Compound; Symmetry; Theory; Result
NbRhTe₅; Cmcm; r²SCAN+rVV10; D(EF) 0.39 per eV per atom
Ti₆Fe₅Ir; Cmmm; r2SCAN; "mean Bader basin volume V_Bader of Ti 9.7 Å3; mean Bader basin volume V_Bader of Fe 16.1 Å3; mean Bader basin volume V_Bader of Ir 22.8 Å3"
Fe4Te3Se; P1; HSE06; calculated band-gap energy 1.50 eV
SrGdCuTeSe₂; Cmcm; r²SCAN+rVV10; "mean Bader basin volume V_Bader of Sr 20.0 Å3; mean Bader basin volume V_Bader of Gd 17.5 Å3; mean Bader basin volume V_Bader of Cu 15.1 Å3; mean Bader basin volume V_Bader of Te 39.0 Å3; mean Bader basin volume V_Bader of Se 35.0 Å3"